ZnK₂Si₂O₆ (C222₁) by r2SCAN, of the electrons alone, at long wavelengths → birefringence δ 0.017, optical refractive index 1.598
BaNa₂GeO₄ (I4̄2m), temperature: 300, mass of: Na, mass: 6.9 by Boltzmann equation in the hybrid HSE06, with Na's mass set to 6.9 → ⟨κ_l⟩ (300 K, BTE, HSE06, one element assigned a different mass) 2.44 W m-1 K-1, κ_L along the highest-κ_L direction with one element's mass modified (BTE, HSE06, 300 K) 2.57 W m-1 K-1, lattice thermal conductivity along the least conductive direction at room temperature (BTE, HSE06, atomic mass of one element changed) 2.17 W m-1 K-1, lattice thermal conductivity anisotropy ratio κ_max/κ_min at room temperature (BTE, HSE06, one element's mass changed) 1.19, directionally averaged lattice thermal conductivity of the isotopically pure crystal at room temperature from the Boltzmann transport equation using HSE06, with an altered atomic mass for one element 2.44 W m-1 K-1, phonon ⟨Γ/ω⟩ at room temperature (HSE06, BTE, modified mass for one element) 4.14 %
Hf₇CeO₁₆ (P1) by BSE on r2SCAN → O K-edge linear dichroism 1.79 Mb, Bethe-Salpeter exciton binding energy E_b of the first O 1s absorption peak 1.6 eV
BeCd₃S₄ (I4̄2m) by DFT-HSE06 → V/N 22.1 Å^3/atom
Hg2CdTe2S (Cmc21) by Boltzmann equation in r2SCAN+rVV10 → fractional contribution of intermode tunnelling to κ_ph at room temperature from the phonon Boltzmann equation in r2SCAN 20.00 %, ratio of largest to smallest principal lattice thermal conductivity at room temperature from the phonon Boltzmann equation at the r²SCAN level 1.24, lattice thermal conductivity along the least conductive direction at room temperature (BTE, r2SCAN) 0.40 W m-1 K-1, average frequency-normalised phonon linewidth at room temperature (Boltzmann transport, r2SCAN) 7.10 %, directionally averaged lattice thermal conductivity κ_L at room temperature from the r2SCAN phonon BTE 0.44 W m-1 K-1
Sr₂Li₂Ge₅O₁₃ (P1̄), temperature: 300 by Boltzmann equation in r2SCAN → average lattice thermal conductivity at room temperature (r2SCAN) 1.34 W m-1 K-1, lattice thermal conductivity along the least conductive direction at room temperature (BTE, r2SCAN) 1.06 W m-1 K-1, ratio of largest to smallest principal lattice thermal conductivity at room temperature from the phonon Boltzmann equation at the r²SCAN level 1.49, average frequency-normalised phonon linewidth at room temperature (Boltzmann transport, r2SCAN) 5.30 %, fractional contribution of intermode tunnelling to κ_ph at room temperature from the phonon Boltzmann equation in r2SCAN 45.00 %
MgY₂Se₄ (Fd3̄m) by DFT-r2SCAN → calculated E_g (direct) 1.81 eV
Tl₄K₃Te₄ (Immm) by DFT-r2SCAN → G-modulus 5 GPa, Young's modulus E 13 GPa
ordered AgIn₀.₅Ga₀.₅TeSe (C2) by DD-RSH-CAM with spin-orbit coupling → calculated electronic band gap 1.28 eV
AgSnTe2 (P4/mmm) by DFT-r2SCAN → calculated electronic band gap 0.00 eV
NdMo6Se8 (R-3) by r2SCAN+rVV10, from the Fermi surface → mean intraband plasma frequency 1.26 eV
Zn₂MgSe₃ (Cc) by AMSET (on r2SCAN's bands) → electron mobility (μ_e) in the PD 295.1 cm²/Vs, photodiode hole mobility μ_h 24.5 cm²/Vs
Bi₄Ti₄Hf (I4/m) by DFT-r2SCAN → lowest intraband plasma frequency over all polarization directions 1.34 eV, largest principal plasma frequency 3.55 eV, plasma frequency ω_p along a 1.34 eV, plasma energy along the b direction 1.34 eV, plasma frequency along the c axis 3.55 eV, v_F (rms) 3.13 10⁵ m/s
Pd₄Gd₃Si₄ (Immm) by Meep, on r2SCAN → dense-line contrast of the mask 95.1 %, mask ΔBF between two pitches 7.2 nm
MgHgSeS (P3m1) by phonons at Γ and the response to a field (r2SCAN+rVV10) → static dielectric constant used in AMSET 12.0, effective polar phonon energy 22 meV
YAsP₄ (P2₁/m) by DFT-r2SCAN → ΔE_f -0.63 eV per atom